Q: What does r2SCAN give for In5ZnCa6 in Cmmm, #65?
A: The colour CIELAB (L*) is 80, the colour CIELAB (a*) is 7, the colour CIELAB (b*) is 0.00 and the colour CIELAB (C*) is 7.

Q: What does r2SCAN give for Sr2Au4In5 in Immm?
A: The colour CIELAB (L*) is 87, the colour CIELAB (a*) is 0.00, the colour CIELAB (b*) is 1 and the colour CIELAB (C*) is 1.

Q: What does r2SCAN give for PtRu5Sc6 in Immm, #71?
A: The colour CIELAB (L*) is 72, the colour CIELAB (a*) is -2, the colour CIELAB (b*) is 5 and the colour CIELAB (C*) is 5.

Q: What does r2SCAN give for Zn2AgBa in Pmmn, #59?
A: The colour CIELAB (L*) is 83, the colour CIELAB (a*) is -3, the colour CIELAB (b*) is 12 and the colour CIELAB (C*) is 12.